With r2SCAN, we obtain for LaGeTaO6 [P312] (remark: without LO-TO splitting) a highest optical phonon frequency at Γ of 762 1/cm. Calculations on KZnAlS3 [Cc] with r2SCAN (remark: without LO-TO splitting) yield a highest optical phonon frequency at Γ of 477 1/cm. With r2SCAN, we obtain for Ca2Zr7O16 [P-1] (remark: without LO-TO splitting) a highest optical phonon frequency at Γ of 752 1/cm. With r2SCAN, we obtain for In2W3O12 [Pbcn] (remark: without LO-TO splitting) a highest optical phonon frequency at Γ of 1031 1/cm. With r²SCAN+U, we obtain for Na4CrSbO6 [C2] (remark: without LO-TO splitting) a highest optical phonon frequency at Γ of 608 1/cm. With PBEsol+U, we obtain for HfVF6 [Fm-3m] (remark: without LO-TO splitting) a highest optical phonon frequency at Γ of 650 1/cm. Calculations on NiAs-type BeS with HSE06 (remark: without LO-TO splitting) yield a highest optical phonon frequency at Γ of 608 1/cm. With r2SCAN, we obtain for ZrO(SeO3) [Pnma] (remark: without LO-TO splitting) a highest optical phonon frequency at Γ of 958 1/cm. Calculations on Cu2ZnSiTe4 [I-42m] with HSE06+D3 (remark: without LO-TO splitting) yield a highest optical phonon frequency at Γ of 384 1/cm. With r²SCAN+U, we obtain for Na2CuZrO4 [C2/m] (remark: without LO-TO splitting) a highest optical phonon frequency at Γ of 609 1/cm. Calculations on K7NaNb8O16F16 [Pm] with r²SCANh (remark: without LO-TO splitting) yield a highest optical phonon frequency at Γ of 976 1/cm.